[ωB97M-V/SMD//B3LYP-D4] transition state in the aqueous oxidation of the Ge-Si bond of Ge(SiH3)2(OH)-SiH3 (a cluster model of SiGe) by peracetic acid with HF, 3 further explicit waters, etchant at 1 mol/L, its parts already together, one-step oxidation; at this point: Ge-O forms, Si-O forms, Ge-Si breaks, O-O breaks and H transfer: Ge-Si Wiberg bond order (bond to the leaving group) = 0.72, intrinsic atomic orbital charge on the central Ge = 0.23 e, intrinsic atomic orbital charge on the leaving Si = 0.69 e, Ge-O Wiberg bond order (forming bond) = 0.15